First-principles data

Q: What does PBE give for YScBN3 (Imm2) (remark: doubtful: it includes the strain energy of another functional's geometry)?
A: The formation energy is -0.99 eV/atom.